r2SCAN-D4/SMD//B3LYP-D4 with 12 explicit outer waters gives the aqueous equilibrium [Fe(C2H7NO)(H2O)5]³⁺ ⇌ [Fe(C2H6NO)(H2O)4]²⁺ + H2O + H⁺ (ligand, in any protonation state: ethanolamine) (remark: the same calculation in ωB97M-V/SMD missed its lab check; the method's mean absolute error on like measurements is 2.6 log units) an ionisation constant pKa at 25 °C of 0.9.
r2SCAN-D4/SMD//B3LYP-D4 with 12 explicit outer waters gives the loss of H⁺ from [Cr(OH)2(H2O)4]⁺ to give [Cr(OH)3(H2O)3] in water (remark: the same calculation in ωB97M-V/SMD missed its lab check; the method's mean absolute error on like measurements is 2.6 log units) an ionisation constant pKa at 25 °C of 4.0.
r2SCAN-D4/SMD//B3LYP-D4 with 12 explicit outer waters gives the loss of H⁺ from [PdCl(H2O)3]⁺ to give [PdCl(OH)(H2O)2] in water (remark: the same calculation in ωB97M-V/SMD missed its lab check; the method's mean absolute error on like measurements is 2.6 log units) an ionisation constant pKa at 25 °C of 1.9.
ωB97M-V/SMD//B3LYP-D4 with 12 explicit outer waters predicts that the dissociation of aqueous [SbF2(OH)(H2O)2] into [SbF2(OH)2]⁻, H⁺ and H2O (remark: this method missed its lab check; the method's mean absolute error on like measurements is 1.6 log units; a structure keeps a stray imaginary mode) has an ionisation constant pKa at 25 °C of 4.5 and a ΔG° of reaction at 25 °C of 25.5 kJ/mol.
r2SCAN-D4/SMD//B3LYP-D4 with 12 explicit outer waters predicts that the aqueous protolytic equilibrium [Cd(C2H3N3)(H2O)5]²⁺ ⇄ [Cd(C2H2N3)(H2O)5]⁺ + H⁺ (ligand, in any protonation state: 1,2,4-triazole) (remark: the same calculation in ωB97M-V/SMD missed its lab check; the method's mean absolute error on like measurements is 2.6 log units) has an ionisation constant pKa at 25 °C of 5.6.
PBE0-D3(BJ)/SMD//B3LYP-D4 with 12 explicit outer waters gives the loss of H⁺ from the monoanion C6H8NO6⁻ to form the dianion C6H7NO6²⁻ in water (ligand, in any protonation state: nitrilotriacetate) (remark: the method's mean absolute error on like measurements is 1.6 log units) an ionisation constant pKa at 25 °C of 3.0.
PBE0-D3(BJ)/SMD//B3LYP-D4 with no outer waters and a literature proton hydration energy predicts that the aqueous equilibrium [Ga(C6H4O2)(H2O)4]⁺ ⇌ [Ga(C6H4O2)(OH)(H2O)3] + H⁺ (ligand, in any protonation state: catecholate) (remark: the same calculation in ωB97M-V/SMD missed its lab check; the method's mean absolute error on like measurements is 4.1 log units) has an ionisation constant pKa at 25 °C of 2.7.
PBE0-D3(BJ)/SMD//B3LYP-D4 with no outer waters and a literature proton hydration energy gives the aqueous equilibrium [Ga(C2H7O7P2)(H2O)4]²⁺ ⇌ [Ga(C2H6O7P2)(H2O)4]⁺ + H⁺ (ligand, in any protonation state: 1-hydroxyethane-1,1-diphosphonate) (remark: the same calculation in ωB97M-V/SMD missed its lab check; the method's mean absolute error on like measurements is 4.1 log units) an ionisation constant pKa at 25 °C of -5.4.
r2SCAN-D4/SMD//B3LYP-D4 with no outer waters and a literature proton hydration energy predicts that the aqueous protolytic equilibrium [Fe(CH3N5)(OH)(H2O)4]²⁺ ⇄ [Fe(CH3N5)(OH)2(H2O)3]⁺ + H⁺ (ligand, in any protonation state: 5-aminotetrazolate) (remark: the same calculation in ωB97M-V/SMD missed its lab check; the method's mean absolute error on like measurements is 4.0 log units) has an ionisation constant pKa at 25 °C of 0.1.
r2SCAN-D4/SMD//B3LYP-D4 with no outer waters and a literature proton hydration energy predicts that the aqueous equilibrium [Ce(NH2OH)(H2O)7]³⁺ ⇌ [Ce(NH2O)(H2O)6]²⁺ + H2O + H⁺ (ligand, in any protonation state: hydroxylamine) (remark: the same calculation in ωB97M-V/SMD missed its lab check; the method's mean absolute error on like measurements is 4.0 log units; Ce's f orbital was held fixed, which can move it by several kJ/mol) has an ionisation constant pKa at 25 °C of 4.4.
PBE0-D3(BJ)/SMD//B3LYP-D4 with 12 explicit outer waters gives the aqueous deprotonation step [MoO2(C2O4)(OH)(H2O)]⁻ → [MoO3(C2O4)(H2O)]²⁻ + H⁺ (ligand, in any protonation state: oxalate) (remark: the same calculation in ωB97M-V/SMD missed its lab check; the method's mean absolute error on like measurements is 2.2 log units) an ionisation constant pKa at 25 °C of 1.7.
ωB97M-V/C-PCM//B3LYP-D4 with no outer waters and a literature proton hydration energy predicts that the aqueous equilibrium [Fe(C2H3N3)(H2O)5]³⁺ ⇌ [Fe(C2H3N3)(OH)(H2O)4]²⁺ + H⁺ (ligand, in any protonation state: 1,2,4-triazole) (remark: the same calculation in ωB97M-V/SMD missed its lab check) has an ionisation constant pKa at 25 °C of -13.7.
ωB97M-V/SMD//B3LYP-D4 with no outer waters and a literature proton hydration energy gives the aqueous deprotonation with ligand loss [Mn(OH)(H2O)5]⁺ → [Mn(OH)2(H2O)3] + H2O + H⁺ (remark: this method missed its lab check; the method's mean absolute error on like measurements is 4.1 log units) an ionisation constant pKa at 25 °C of 10.5 and a ΔG° of reaction at 25 °C of 60.0 kJ/mol.
ωB97M-V/SMD//B3LYP-D4 with 12 explicit outer waters predicts that the aqueous deprotonation step [MoO2(C4H4O6)(OH)(H2O)]⁻ → [MoO2(C4H3O6)(OH)(H2O)]²⁻ + H⁺ (ligand, in any protonation state: L-tartrate) (remark: this method missed its lab check; the method's mean absolute error on like measurements is 1.6 log units) has an ionisation constant pKa at 25 °C of 0.2 and a ΔG° of reaction at 25 °C of 1.3 kJ/mol.
ωB97M-V/SMD//B3LYP-D4 with no outer waters and a literature proton hydration energy predicts that the deprotonation of C6H10N3O2⁺ to C6H9N3O2 and H⁺ in aqueous solution (ligand, in any protonation state: L-histidinate) (remark: this method missed its lab check; the method's mean absolute error on like measurements is 3.0 log units) has an ionisation constant pKa at 25 °C of 4.1 and a ΔG° of reaction at 25 °C of 23.4 kJ/mol.
r2SCAN-D4/SMD//B3LYP-D4 with 12 explicit outer waters gives the aqueous equilibrium [Ge(HPO4)(OH)3]⁻ + H2O ⇌ [Ge(HPO4)(OH)4]²⁻ + H⁺ (ligand, in any protonation state: phosphate) (remark: the same calculation in ωB97M-V/SMD missed its lab check; the method's mean absolute error on like measurements is 2.6 log units) an ionisation constant pKa at 25 °C of 4.4.